HSE06 ΔSCF run on amorphous HfO2 on amorphous InGaZnO4, O atom (bonded to 2 Ga at 1.81 to 1.82 Å with an angle of 110°; 3.7 Å from the defect's centre; 4.4 Å into the amorphous InGaZnO4 from the interface) at a Ga vacancy with added 2 H (charge -1; 4.0 Å into the amorphous InGaZnO4 from the interface) in a stack (remark: atoms' shifts narrowly missed their lab check; one small model of the interface; includes a wider rearrangement of the stack; the passivant doesn't stay bonded at the defect) finished: oxygen 1s binding energy minus its average over the interior of the amorphous InGaZnO4 lacking the defect = -0.30 eV
DFT (PBEsol) run on wurtzite-type Zn0.67Mg0.33O containing Ge at 4.17% of cation sites and charge-balancing cation vacancies at 4.17% of cation sites, σ = 0, Zn28Mg16Ge2O48 SQS (one configuration), homogeneous P reversal, wurtzite → h-BN-like → inverted wurtzite (remark: not checked against measurements) finished: polarization reversal barrier = 30.6 meV per formula unit, energy difference between the reversed and initial states at fixed dopant positions = -2.9 meV per formula unit, spontaneous polarisation along c, taken as half the switched charge = 79.3 μC/cm2
r2SCAN+rVV10//rev-vdW-DF2 run on reaction CH3OH* → CH2OH* + H* on Ru(0001) precovered with 1.3 DMBD per nm², 1.59 nm² cell, dmbd: 2,3-dimethylbutadiene (remark: not checked against measurements) finished: reaction energy with each species adsorbed separately = -0.26 eV
PBEsol on rescaled r2SCAN geometries run on NbAs (I41md), free-standing 1.65 nm diameter [100] nanowire, 42 atoms per repeat, as Nb21As21 (remark: partly reconstructed from the ideal cut; its moments gain little, and may vanish with more k-points) finished: electronic density of states at the Fermi energy, N(EF) = 0.614 states/(eV atom)